Calculated properties

The reaction [C6H6N]* + HfCl4 → Cl* + [C6H6N]HfCl3 at a full inhibitor layer of aniline (bound by aniline + OH* → C6H6N* + H2O; 4.6 per nm²), less one molecule per cell, on (-111) facet of monoclinic HfO2 bearing 2.3 terminal and 2.3 bridging hydroxyl (OH) groups per square nanometer (1.31 nm² surface unit cell, gas-phase pressure of 10 Pa) was studied in transition-state theory on ωB97M-V//r2SCAN+rVV10 (remark: not checked against measurements; from a constrained structure, not a true saddle; the top may be a constrained point on the way into the layer; with estimated vibrations), where its log10 of the site-normalized net reaction rate in s⁻¹ at 150 °C, with competing channels neglected equals -1.0, its log10 of the site-normalized net reaction rate in s⁻¹ at 250 °C, with competing channels neglected equals 0.2 and its log10 of the site-normalized net reaction rate in s⁻¹ at 350 °C, with competing channels neglected equals 0.9.
Within optB88-vdW//r2SCAN+rVV10, the reaction C2H5S* → C2H4 + S* + H* at a full inhibitor layer of diethyl sulfide (bound by Et2S → C2H5S* + C2H5*; 2.2 per nm²) on bare TiN(100) slab (1.78 nm² periodic slab model) (remark: r2SCAN+rVV10 missed its lab check on layers' densities and losses) is found to have an E_a of 1.89 eV, a reaction energy before product desorption of 1.44 eV, an overall reaction energy to the desorbed, non-interacting products of 1.88 eV and an energy of desorption of the volatile product of 0.44 eV.
Within transition-state theory on optB88-vdW//r2SCAN+rVV10, the reaction MoO2Cl2 → MoO2Cl2* (between the inhibitors) at a full inhibitor layer of ethanol (bound by EtOH → C2H5O* + ½ H2; 6.7 per nm²), less one molecule per cell, on clean W(110) (1.48 nm² surface unit cell, gas-phase pressure of 10 Pa) (remark: not checked against measurements; from a constrained structure, not a true saddle; the adsorbed precursor is ionized, so this holds only at about one per cell; the inhibitors move aside, over an unknown barrier; the reference layer relaxed to a lower form; the top may be a constrained point on the way into the layer; with estimated vibrations) is found to have a lg(k/s⁻¹) for the reaction starting from the adsorbed state, 400 °C of 8.5.
HfCl4 adsorbed on a full inhibitor layer of 1,3-diisopropylimidazol-2-ylidene (bound by IiPr → IiPr*; 1.3 per nm²), less one molecule per cell, on clean Cu(111) (1.48 nm² surface unit cell, gas-phase pressure of 10 Pa) was studied in transition-state theory on rev-vdW-DF2//r2SCAN+rVV10 (remark: not checked against measurements; with estimated vibrations), where its log10 of the equilibrium site occupancy (fraction of sites) by the intact molecule at 250 °C, neglecting reactions equals -2.7.
The reaction Hf(NMe2)4 → Hf(NMe2)3* + NMe2* (Hf(NMe2)4 = tetrakis(dimethylamido)hafnium) at a full inhibitor layer of 1,2-ethanedithiol (bound by ethanedithiol → C2H5S2* + ½ H2; 3.2 per nm²), less one molecule per cell, on clean Ru(0001) (1.57 nm² periodic slab model) was studied in r2SCAN+rVV10 (remark: an unconfirmed saddle; the inhibitors move aside, over an unknown barrier), where its reacting Hf-N distance at the transition state equals 3.07 Å, its reacting Hf-Ru distance at the transition state equals 4.20 Å and its reacting N-Ru distance at the transition state equals 2.21 Å.
HfCl4 adsorbed on a full inhibitor layer of (dimethylamino)dimethyl(octyl)silane (bound by SiMe2(nOct)(NMe2) + H* → SiC10H23* + C2H7N; 2.8 per nm²), less one molecule per cell, on amorphous SiO2 with 4.1 OH per nm² (1.45 nm² cell) was studied in transition-state theory on HSE06-D3(BJ)//r2SCAN+rVV10 (remark: not checked against measurements; one patch of a glass that a learned potential made; the reference layer relaxed to a lower form; the slab has a lower form; with estimated vibrations), where its Arrhenius activation energy of molecular desorption at 250 °C equals 1.07 eV, its common logarithm of k_des in s⁻¹ for the molecularly adsorbed species leaving intact at 150 °C equals 4.7, its common logarithm of k_des in s⁻¹ for the molecularly adsorbed species leaving intact at 250 °C equals 7.2 and its common logarithm of k_des in s⁻¹ for the molecularly adsorbed species leaving intact at 350 °C equals 8.8.